[r2SCAN] Ba6 In2 Zn1 (P42/mnm): mean atomic volume = 43.8 Å^3/atom